r²SCAN+D3(BJ) gives Cs$_2$GeCl$_5$I (space group I4mm, #107) a volume of 32.0 Å³/atom. DD-RSH-CAM predicts that Pb$_6$S$_3$SeTe$_2$ (space group C2/m, #12) (+3.6% shear strain between [010] and [100]) has a theoretical band gap of 0.59 eV. LDA predicts that CoKO$_2$ (space group P4/nmm, #129) (+2% biaxial strain in the (001) plane) (remark: not the ground state) has a net magnetization of 1.00 μ_B/atom. MACE-MPA-0 (machine-learned potential) gives AlGa$_3$N$_3$As (space group P3m1, #156) a volume of 13.7 Å³/atom.